Compound & Space group & System & Method & Formation energy from the elements [eV atom⁻¹] & lab value \\
\hline
Ga16As15I & P3m1 & - & r2SCANh & -0.4 & - \\
Ni$_2$Pd$_4$AgAu$_3$ & C2/m, monoclinic & - & r2SCAN meta-GGA & -0.1 & - \\
Sr15Co2Sc2Ti6O35 & P-1 & - & r2SCAN meta-GGA & -3.1 & - \\
Sb(SeO3)F3 & P-1 & - & vdW-DF-cx & -1.5 & - \\
KF & Fm$\bar{3}$m, cubic & - & r2SCAN meta-GGA & -2.9 & formation enthalpy = -562.6 kJ/mol (298 K) \\
Ti$_9$Hg$_2$B$_{16}$ & P$\bar{3}$m1, trigonal & - & r2SCAN meta-GGA & -1.0 & - \\
Y3NiPd & R-3 & - & r2SCAN meta-GGA & -0.5 & - \\
corundum-type Mg4Ta2O9 & P-3c1 & - & HSE06 hybrid DFT & -2.9 & - \\
Ga2TeSe & R3m & - & r2SCAN+rVV10 & -0.5 & - \\
Ca$_4$Fe$_{14}$O$_{25}$ & R32, rhombohedral & - & r2SCAN+U & -2.0 & - \\
PdZr$_7$W$_{16}$O$_{64}$ & R3, rhombohedral & - & r2SCAN meta-GGA & -2.5 & - \\
Tl$_2$Ni$_3$CoS$_6$ & P$\bar{3}$m1, trigonal & - & r2SCAN meta-GGA & -0.5 & - \\
Zr$_4$Ir$_4$As$_4$H & Pm, monoclinic & nonmagnetic calculation & r2SCAN meta-GGA & -0.9 & - \\
Ba$_2$LuH$_3$O$_2$ & Cccm, orthorhombic & - & r2SCAN meta-GGA & -1.9 & - \\
Y$_6$N$_7$ & Cm, monoclinic & - & r2SCAN meta-GGA & -1.7 & - \\
Ta$_7$Ni$_{18}$Pd$_3$ & P2$_1$/m, monoclinic & - & r2SCAN meta-GGA & -0.3 & - \\
V8GeSi9As6 & P4mm & - & r2SCAN meta-GGA & -0.4 & - \\
Ni$_5$Ir$_2$Al$_5$GeSi$_2$ & R3m, rhombohedral & - & r2SCAN meta-GGA & -0.6 & - \\
ZrRuB & Pmma, orthorhombic & - & DFT (PBEsol) & -0.7 & - \\
V$_2$Si$_3$As & P4/nmm, tetragonal & - & r2SCAN meta-GGA & -0.4 & - \\
ZrTaN3 & P63cm & - & r2SCAN meta-GGA & -1.4 & - \\
TeO$_3$ & Im$\bar{3}$, cubic & - & r2SCAN meta-GGA & -0.9 & TeO3 (R-3c): formation enthalpy = -83.6 kcal/mol \\
Ba$_5$AuTa$_{24}$O$_{66}$ & C2, monoclinic & - & r2SCAN meta-GGA & -3.1 & - \\
CdZrO$_3$ & R$\bar{3}$, rhombohedral & - & HSE06 hybrid DFT & -2.6 & - \\